DFT results

DD-PBE0 on HSE06 geometries predicts that a substitutional Sr impurity at the Hf site in monoclinic HfO2 (charge -1, spin 1/2, about C1 symmetry, nucleus: Hf with 7 O at 2.02 to 2.43 Å, 2.02 Å from the atom with the most spin) (remark: this charge is never the stable one; the isotropic part lacks core polarization) has a ¹⁷⁷Hf Fermi contact hyperfine interaction of -23.5 MHz and a ¹⁷⁷Hf dipolar HFC A_dip (A∥ = A_iso + 2A_dip) of -0.88 MHz.